Calculated properties

GFN1-xTB (tight binding) run on GeSi3C4 in P3m1, ε_biax = +1.5% in the (0001) plane finished: strain energy = 7.337 meV per atom, direction-averaged in-plane stress σip (positive for tension) = 6.633 GPa
DFT (PBE) run on nickel disilicide in Fm-3m, ε_biax = -1.5% in the (001) plane finished: D_calc = 4.776 g/cc, mean nearest-neighbour distance = 2.350 Å, d_min(Si–first shell) = 2.350 Å, maximum distance from Si to its first-shell neighbors = 2.350 Å, perpendicular strain ε⊥ along the (001) normal = 2.084 % [experiment: unstrained NiSi2 (Fm-3m): density = 4.83 g/cm³]
DFT (PBE) run on disodium selenate in Fddd, under uniaxial strain of +1.6% in the [001] direction finished: maximum distance from O to its first-shell neighbors = 1.676 Å, mean strain normal to the load axis = -0.372 %
AM05 run on PtNiTe2 in R3m, -1.6% biaxial strain in the (0001) plane finished: DOS near EF (about ±0.2 eV) = 0.489 states/eV per atom, mean Fermi speed = 7.131 10⁵ m/s
rigid-ion Morse (force field) run on Zn5NiO6 in P3m1, (0001) biaxial strain, ε∥ = +2%, ε⊥ = 0 finished: strain energy = 9.559 meV per atom, direction-averaged in-plane stress σip (positive for tension) = 6.256 GPa
HSE06@PBE run on K2NaCl3 in I4/mmm, -3% biaxial strain in the (001) plane finished: calculated direct gap Eg,dir = 6.300 eV
PET-MAD-S 1.6 (machine-learned potential) run on ZnCdS2 in P-4m2 finished: mean atomic volume = 22 Å³/atom
HSEsol run on GeTiO3 in R-3, ε_biax = -3% in the (0001) plane finished: calculated Eg = 1.9 eV
DFT (PBEsol) run on ReVHf in Imma, ε = +2% along [100], all other strain components zero finished: mean nearest-neighbour distance = 2.737 Å, d_min(V–first shell) = 2.596 Å, maximum distance from V to its first-shell neighbors = 2.631 Å
RPBE run on MoTiN2 in P-3m1 finished: incompressibility = 293 GPa
r2SCAN meta-GGA run on Nb3Ta3C2S4 in P-3m1 finished: D_calc = 9.353 g/cc, mean nearest-neighbour distance = 2.390 Å, length of lattice vector a = 3.150 Å, c-axis lattice parameter = 20.12 Å, average S-site bond length (6 nearest neighbors) = 2.626 Å
PET-MAD-S 1.6 (machine-learned potential) run on SnSi2CGe2 in Cm, +1.2% biaxial strain in the (001) plane finished: strain energy = 2.917 meV per atom, direction-averaged in-plane stress σip (positive for tension) = 1.972 GPa